DFT results

At the r2SCAN+rVV10 level, ordered Cs$_{1.5}$Na$_{1.5}$Bi [#156] shows an average volume per atom of 44.1 Å^3/atom.